DFT results

crystal, system, functional, remark, result
gaseous BCl2(SMe), -, PBE0-D3(BJ), -, dipole moment 2.26 D; HOMO energy -7.77 eV; theoretical HOMO-LUMO gap 6.55 eV; zero-point energy 120.8 kJ/mol; standard entropy at 298 K 346 J/(mol K); harmonic wavenumber of the strongest infrared band 941 cm-1
gaseous Os(OH)2, name: dihydroxoosmium, ωB97M-V without VV10//ωB97X-D3(BJ), a ground state's spin is unsure, dipole moment 0.73 D
two-atom system of uncharged Sb and Au in free space, "μ < 0 if Au is δ−, lowest-energy electronic solution found", scalar-relativistic r²SCAN, -, dipole moment (0.9 Å apart) -2.36 D; dipole moment (1 Å apart) -1.22 D; dipole moment (1.1 Å apart) -0.05 D; dipole moment (1.2 Å apart) -1.03 D; dipole moment (1.3 Å apart) -0.87 D; dipole moment (1.4 Å apart) -0.27 D
two-atom system of uncharged Sr and Bi in free space, "μ < 0 if Bi is δ−, lowest-energy electronic solution found", scalar-relativistic r²SCAN, -, dipole moment (1.4 Å apart) -1.81 D; dipole moment (1.5 Å apart) -1.97 D; dipole moment (1.6 Å apart) -1.96 D; dipole moment (1.8 Å apart) -1.81 D; dipole moment (2 Å apart) -3.73 D; dipole moment (2.2 Å apart) -6.12 D
gaseous Hf(C11H19O4)2(OtBu)2 (C11H19O4 has SMILES CC(C)(C)OC(=O)C=C([O-])OC(C)(C)C), "from the crystal with space group P-1, 4 formula units per primitive cell, hypothetical packing copied from the Zr analogue, an ordered model of a disordered crystal", rev-vdW-DF2, -, dipole moment 0.56 D; mean Hf-O bond length 2.072 Å
two-atom system of uncharged Ag and Hg in free space, "μ < 0 if Hg is δ−, lowest-energy electronic solution found", scalar-relativistic r²SCAN, -, dipole moment (1.5 Å apart) 0.61 D; dipole moment (1.6 Å apart) 0.61 D; dipole moment (1.8 Å apart) 0.61 D; dipole moment (2 Å apart) 0.58 D; dipole moment (2.2 Å apart) 0.54 D; dipole moment (2.4 Å apart) 0.52 D
an isolated pair of neutral Ca and Cs atoms, "lowest electronic state found, positive if the Cs end is positive", scalar-relativistic r²SCAN, -, dipole moment (3.25 Å apart) 6.51 D; dipole moment (3.5 Å apart) 6.87 D; dipole moment (3.75 Å apart) 3.18 D; dipole moment (4 Å apart) 3.63 D
gaseous ZrH4, name: zirconium tetrahydride, ωB97M-V without VV10//ωB97X-D3(BJ), -, dipole moment 0.00 D
gaseous Zr(iBu)4, -, PBE0-D3(BJ), -, dipole moment 0.28 D; HOMO energy -6.71 eV; theoretical HOMO-LUMO gap 5.91 eV; zero-point energy 1256.1 kJ/mol; standard entropy at 298 K 726 J/(mol K); harmonic wavenumber of the strongest infrared band 3113 cm-1
an isolated pair of neutral Cd and In atoms, "lowest electronic state found, positive if the In end is positive", scalar-relativistic r²SCAN, -, dipole moment (0.35 Å apart) -0.50 D; dipole moment (0.4 Å apart) -0.50 D; dipole moment (0.45 Å apart) -0.59 D; dipole moment (0.5 Å apart) -0.75 D; dipole moment (0.6 Å apart) 0.29 D; dipole moment (0.7 Å apart) 0.27 D
gaseous NBr, -, PBE0-D3(BJ), -, dipole moment 1.32 D; HOMO energy -8.03 eV; theoretical HOMO-LUMO gap 5.25 eV; zero-point energy 4.3 kJ/mol; standard entropy at 298 K 235 J/(mol K); harmonic wavenumber of the strongest infrared band 724 cm-1
gaseous Cr(OAc)3, -, PBE0-D3(BJ), -, dipole moment 0.16 D; HOMO energy -7.96 eV; theoretical HOMO-LUMO gap 6.73 eV; zero-point energy 410.5 kJ/mol; standard entropy at 298 K 530 J/(mol K); harmonic wavenumber of the strongest infrared band 1539 cm-1
two-atom system of uncharged In and Cs in free space, "μ < 0 if Cs is δ−, lowest-energy electronic solution found", scalar-relativistic r²SCAN, -, dipole moment (2.4 Å apart) 7.24 D; dipole moment (2.6 Å apart) 7.53 D; dipole moment (2.8 Å apart) 7.97 D; dipole moment (3 Å apart) 8.54 D
two-atom system of uncharged Si and Ca in free space, "μ < 0 if Ca is δ−, lowest-energy electronic solution found", scalar-relativistic r²SCAN, -, dipole moment (1.6 Å apart) 6.74 D; dipole moment (1.8 Å apart) 7.35 D; dipole moment (2 Å apart) 5.20 D; dipole moment (2.2 Å apart) 2.67 D; dipole moment (2.4 Å apart) 3.28 D
gaseous Al(acac)(CH3)2, acac: acetylacetonate, ωB97X-D3(BJ), -, dipole moment 4.59 D
gaseous InHMe2, name: hydridodimethylindium, ωB97M-V without VV10//ωB97X-D3(BJ), -, dipole moment 0.55 D
gaseous Al(Si(CH3)(OSiH3)2)(CH3)2, -, ωB97X-D3(BJ), -, dipole moment 0.99 D
gaseous SnMe2(CF3), name: dimethyl(trifluoromethyl)tin, ωB97M-V without VV10//ωB97X-D3(BJ), -, dipole moment 3.33 D
gaseous Mn(CO)5, name: pentacarbonylmanganese, ωB97M-V without VV10//ωB97X-D3(BJ), -, dipole moment 0.62 D
two-atom system of uncharged Na and Sr in free space, "μ < 0 if Sr is δ−, lowest-energy electronic solution found", scalar-relativistic r²SCAN, -, dipole moment (0.5 Å apart) 3.30 D; dipole moment (0.6 Å apart) 1.01 D; dipole moment (0.7 Å apart) 2.38 D; dipole moment (0.8 Å apart) 2.13 D; dipole moment (0.9 Å apart) 2.48 D; dipole moment (1 Å apart) 2.33 D
gaseous GaH2(NH2), -, PBE0-D3(BJ), -, dipole moment 0.82 D; HOMO energy -7.45 eV; theoretical HOMO-LUMO gap 6.63 eV; zero-point energy 102.2 kJ/mol; standard entropy at 298 K 264 J/(mol K); harmonic wavenumber of the strongest infrared band 2015 cm-1
gaseous AlMe2(hfac), name: (hexafluoroacetylacetonato)dimethylaluminium, ωB97M-V without VV10//ωB97X-D3(BJ), -, dipole moment 1.27 D
gaseous SnH3Ph, name: trihydrido(phenyl)tin, ωB97M-V without VV10//ωB97X-D3(BJ), -, dipole moment 0.77 D
two-atom system of uncharged P and Sr in free space, "μ < 0 if Sr is δ−, lowest-energy electronic solution found", scalar-relativistic r²SCAN, -, dipole moment (1.8 Å apart) 4.07 D; dipole moment (2 Å apart) 6.78 D; dipole moment (2.2 Å apart) 8.73 D; dipole moment (2.4 Å apart) 7.38 D